First-principles data

## bare Ru(0001) surface, reaction C3H8ClSi* → CH2* + C2H6ClSi* at a full inhibitor layer of chlorotrimethylsilane (bound by SiMe3Cl → SiC3H8Cl* + ½ H2; 2.5 per nm²), lateral cell area: 1.57 nm²
r2SCAN+rVV10 results
remark: some of the layer's molecules broke further as it was packed
Si-C distance at the transition state (a bond that the reaction breaks): 1.91 Å
lower bound on the transition state's imaginary frequency: 92 cm-1
zero-point correction to the activation barrier: -0.02 eV